DFT results

Task: estimate the HSE06 hybrid DFT result for Sc2Cu4AlGa5 intermetallic [Cmmm, No. 65].
Answer: energy of formation -0.33 eV/atom

Q: What does DFT (PBEsol) give for a neutral Zn monovacancy (site 1 of 4) in Mg4Zn4S5Se3 [P3m1, No. 156] (48 atoms per supercell, pure elements as reference) (remark: doubtful)?
A: The defect formation energy is 4.23 eV.

Q: What does DFT-LDA give for Al substituting for Zn (3-fold site) in Y2Zn5Si [P21/m] (1 in 20)?
A: The density of states within about 0.4 eV of the Fermi level is 0.346 states/eV per atom.

Q: What does DFT (PBEsol) give for O-site As (3-fold site) in M-yttrium tantalate (sublattice concentration 1/16) (remark: doubtful: differences from other cells or methods may come from unequal k-meshes, smearings or other settings)?
A: The largest spin moment on one atom is 0.280 μB.